DFT results

α-Al2O3 in R-3c, F on O's site next to a vacancy of Al, charge -2 by r2SCAN (remark: such values missed their lab check, which had only other elements) -> initial-state Al 2p binding-energy shift from the perfect crystal (one atom 5.8 Å from the defect's centre) -0.95 eV